{"formula": "methyl-terminated OSG (SiCOH) with Me/Si ≈ 0.33 (Si30C10O55H30 cell)", "case": "reaction Si-O + H2O → Si-OH + H-O of one molecule with one Si-O bond, at a representative 1.6 Å Si–O bond, attacked Si coordinated by 4 O, leaving O by 2 Si, Si–O–Si angle 145°, before adsorption of the molecule", "xc": "r2SCAN+rVV10", "remark": "the glass is a bond-switching model", "Bader atomic charge Q of the attacked silicon centre [e]": 3.27, "atoms-in-molecules (AIM) net charge of the leaving oxygen [e]": -1.63}
{"formula": "hydrogenated a-SiCN containing 39 atom % H (Si36N22C28H54 supercell)", "case": "reaction Si-N + NH3 → Si-NH2 + H-N of one molecule with one Si-N bond, at one 1.77 Å bond picked as typical, with the attacked Si bonded to 1 N and 3 C, and the leaving N to 3 Si at angles of 113° and 119° to the bond, at the transition state", "xc": "r2SCAN+rVV10", "remark": "the glass is a bond-switching model", "Bader atomic charge Q of the attacked silicon centre [e]": 2.75, "atoms-in-molecules (AIM) net charge of the leaving nitrogen [e]": -2.20, "net Bader charge on the reacting molecule's N [e]": -1.45, "AIM charge on the hydrogen atom being transferred [e]": 0.54}
{"formula": "H-free amorphous silicon oxycarbide with 9 at.% C (Si42C10O64 model)", "case": "reaction Si-C + H2O → Si-OH + H-C of one molecule with one Si-C bond, at one 1.89 Å bond picked as typical, with the attacked Si bonded to 3 O and 1 C, and the leaving C to 4 Si at angles of 107°, 114° and 117° to the bond, with the molecule beside it, before it reacts", "xc": "r2SCAN+rVV10", "remark": "the glass is a bond-switching model", "Bader atomic charge Q of the attacked silicon centre [e]": 3.14, "atoms-in-molecules (AIM) net charge of the leaving carbon [e]": -2.73, "net Bader charge on the reacting molecule's O [e]": -1.28, "AIM charge on the hydrogen atom being transferred [e]": 0.62}
{"formula": "organosilicate glass (SiCOH) with 25% of its bridges as Si-CH2-Si (Si32C16O48H32 model)", "case": "reaction Si-O + HF → Si-F + H-O of one molecule with one Si-O bond, at a representative 1.62 Å Si–O bond, attacked Si coordinated by 4 O, leaving O by 2 Si, Si–O–Si angle 144°, before adsorption of the molecule", "xc": "r2SCAN+rVV10", "remark": "the glass is a bond-switching model", "Bader atomic charge Q of the attacked silicon centre [e]": 3.27, "atoms-in-molecules (AIM) net charge of the leaving oxygen [e]": -1.64}
{"formula": "SiO2 glass with six Si atoms per OH group (represented by Si36O75H6)", "case": "reaction Si-OH + HCl → Si-Cl + H2O of one molecule with one Si-OH bond, at one 1.62 Å bond picked as typical, with the attacked Si bonded to 4 O, and the leaving O to 1 H and 1 Si at an angle of 114° to the bond, in the product", "xc": "r2SCAN+rVV10", "remark": "the glass is a bond-switching model", "Bader atomic charge Q of the attacked silicon centre [e]": 3.19, "net Bader charge on the reacting molecule's Cl [e]": -0.76}
{"formula": "porous organosilicate glass (SiCOH) with a CH3:Si ratio of 2:3 (Si27C18O45H54 model)", "case": "reaction Si-O + H2O → Si-OH + H-O of one molecule with one Si-O bond, at one 1.63 Å bond picked as typical, with the attacked Si bonded to 3 O and 1 C, and the leaving O to 2 Si at an angle of 133° to the bond, before the molecule comes", "xc": "r2SCAN+rVV10", "remark": "the glass is a bond-switching model", "Bader atomic charge Q of the attacked silicon centre [e]": 3.15, "atoms-in-molecules (AIM) net charge of the leaving oxygen [e]": -1.64}
{"formula": "phosphosilicate glass with one P to eight Si (modelled as Si32P4O74)", "case": "reaction Si-O + HF → Si-F + H-O of one molecule with one Si-O bond, at one 1.63 Å bond picked for a low product, with the attacked Si bonded to 4 O, and the leaving O to 2 Si at an angle of 156° to the bond, with the molecule beside it, before it reacts", "xc": "r2SCAN+rVV10", "remark": "the glass is a bond-switching model", "Bader atomic charge Q of the attacked silicon centre [e]": 3.26, "atoms-in-molecules (AIM) net charge of the leaving oxygen [e]": -1.62, "net Bader charge on the reacting molecule's F [e]": -0.79, "AIM charge on the hydrogen atom being transferred [e]": 0.75}
{"formula": "amorphous SiOCN with 11 at.% H (Si40O40N18C10H14 model)", "case": "reaction Si-O + HF → Si-F + H-O of one molecule with one Si-O bond, at one 1.66 Å bond picked as typical, with the attacked Si bonded to 2 O, 1 N and 1 C, and the leaving O to 2 Si at an angle of 120° to the bond, with the molecule beside it, before it reacts", "xc": "r2SCAN+rVV10", "remark": "the glass is a bond-switching model", "Bader atomic charge Q of the attacked silicon centre [e]": 3.07, "atoms-in-molecules (AIM) net charge of the leaving oxygen [e]": -1.63, "net Bader charge on the reacting molecule's F [e]": -0.81, "AIM charge on the hydrogen atom being transferred [e]": 0.76}
{"formula": "hydrogenated amorphous silicon carbide (SiC:H) with 42% H (modelled as Si40C44H60)", "case": "reaction Si-CH3 + H2 → Si-H + CH4 of one molecule with one Si-CH3 bond, at one 1.88 Å bond picked as typical, with the attacked Si bonded to 4 C, and the leaving C to 3 H and 1 Si at angles of 106°, 108° and 120° to the bond, with the molecule beside it, before it reacts", "xc": "r2SCAN+rVV10", "remark": "the glass is a bond-switching model", "Bader atomic charge Q of the attacked silicon centre [e]": 2.78, "atoms-in-molecules (AIM) net charge of the leaving carbon [e]": -0.73, "net Bader charge on the reacting molecule's attacking H [e]": 0.00, "AIM charge on the hydrogen atom being transferred [e]": -0.02}
{"formula": "organosilicate glass (SiCOH) with one methyl group to each Si (modelled as Si22C22O33H66)", "case": "reaction Si-O + HCl → Si-Cl + H-O of one molecule with one Si-O bond, at one 1.63 Å bond picked as typical, with the attacked Si bonded to 3 O and 1 C, and the leaving O to 2 Si at an angle of 133° to the bond, at the transition state", "xc": "r2SCAN+rVV10", "remark": "the glass is a bond-switching model", "Bader atomic charge Q of the attacked silicon centre [e]": 3.05, "atoms-in-molecules (AIM) net charge of the leaving oxygen [e]": -1.53, "net Bader charge on the reacting molecule's Cl [e]": -0.73, "AIM charge on the hydrogen atom being transferred [e]": 0.66}
{"formula": "densified amorphous SiO2", "case": "reaction Si-O + H2O → Si-OH + H-O of one molecule with one Si-O bond, at one 1.62 Å bond picked for a low transition state, with the attacked Si bonded to 4 O, and the leaving O to 2 Si at an angle of 138° to the bond, with the molecule beside it, before it reacts", "xc": "r2SCAN+rVV10", "remark": "the glass is a bond-switching model", "Bader atomic charge Q of the attacked silicon centre [e]": 3.28, "atoms-in-molecules (AIM) net charge of the leaving oxygen [e]": -1.61, "net Bader charge on the reacting molecule's O [e]": -1.40, "AIM charge on the hydrogen atom being transferred [e]": 0.68}
{"formula": "Si4O5N2 with an amorphous structure", "case": "reaction Si-O + H2O → Si-OH + H-O of one molecule with one Si-O bond, transition state for one representative 1.61 Å bond, attacked Si coordinated to 3 O and 1 N, leaving O coordinated to 2 Si at 149° to that bond", "xc": "r2SCAN+rVV10", "remark": "a learned potential made the glass", "Bader atomic charge Q of the attacked silicon centre [e]": 3.22, "atoms-in-molecules (AIM) net charge of the leaving oxygen [e]": -1.53, "net Bader charge on the reacting molecule's O [e]": -1.39, "AIM charge on the hydrogen atom being transferred [e]": 0.68}
{"formula": "silicon-rich hydrogenated amorphous silicon nitride (SiN:H) with 13% H (modelled as Si52N56H16)", "case": "reaction Si-Si + HF → Si-F + H-Si of one molecule with one Si-Si bond, at one 2.56 Å bond picked for a low transition state, with the attacked Si bonded to 1 H, 2 N and 1 Si, and the leaving Si to 1 N and 3 Si at angles of 89°, 118° and 126° to the bond, at the transition state", "xc": "r2SCAN+rVV10", "remark": "the glass is a bond-switching model; other bonds change too; the highest of 4 saddles; a higher saddle may lie on the way", "Bader atomic charge Q of the attacked silicon centre [e]": 2.15, "atoms-in-molecules (AIM) net charge of the leaving silicon [e]": 0.86, "net Bader charge on the reacting molecule's F [e]": -0.78, "AIM charge on the hydrogen atom being transferred [e]": 0.33}
{"formula": "hydrogenated a-SiCN containing 21 atom % H (Si46N32C26H28 supercell)", "case": "reaction Si-C + NH3 → Si-NH2 + H-C of one molecule with one Si-C bond, reactant complex at a single typical site: bond length 1.88 Å, Si under attack with 2 N and 2 C neighbors, departing C with 1 H and 3 Si neighbors at 109°, 114° and 116° to the bond", "xc": "r2SCAN+rVV10", "remark": "the glass is a bond-switching model", "Bader atomic charge Q of the attacked silicon centre [e]": 2.85, "atoms-in-molecules (AIM) net charge of the leaving carbon [e]": -1.88, "net Bader charge on the reacting molecule's N [e]": -1.20, "AIM charge on the hydrogen atom being transferred [e]": 0.42}
{"formula": "borophosphosilicate glass with three B and two P to 14 Si (modelled as Si28B6P4O75)", "case": "reaction Si-O + H2 → Si-H + H-O of one molecule with one Si-O bond, at one 1.62 Å bond picked as typical, with the attacked Si bonded to 4 O, and the leaving O to 2 Si at an angle of 136° to the bond, in the product", "xc": "r2SCAN+rVV10", "remark": "the glass is a bond-switching model", "Bader atomic charge Q of the attacked silicon centre [e]": 3.11, "atoms-in-molecules (AIM) net charge of the leaving oxygen [e]": -1.46, "net Bader charge on the reacting molecule's attacking H [e]": -0.65, "AIM charge on the hydrogen atom being transferred [e]": 0.66}
{"formula": "fluorosilicate glass (SiOF) with 7% F (modelled as Si36F8O68)", "case": "reaction Si-F + H2 → Si-H + HF of one molecule with one Si-F bond, at one 1.59 Å bond picked for a low transition state, with the attacked Si bonded to F at 1.59, O at 1.60, O at 1.60 and O at 1.62 Å, and the leaving F to 1 Si, with the molecule beside it, before it reacts", "xc": "r2SCAN+rVV10", "remark": "the glass is a bond-switching model", "Bader atomic charge Q of the attacked silicon centre [e]": 3.28, "atoms-in-molecules (AIM) net charge of the leaving fluorine [e]": -0.85, "net Bader charge on the reacting molecule's attacking H [e]": 0.01, "AIM charge on the hydrogen atom being transferred [e]": -0.01}